First-principles data

We ran PBEsol on a LiCu$_2$Cd(10$\bar{1}$0) slab (P6$_3$/mmc) (7.3-Å-thick slab) and found that its workfunction is 4.33 eV.
We ran PBE on a NiMoP$_2$(10$\bar{1}$0) slab (P6$_3$/mmc) (5.8-Å-thick slab) and found that its workfunction is 4.82 eV.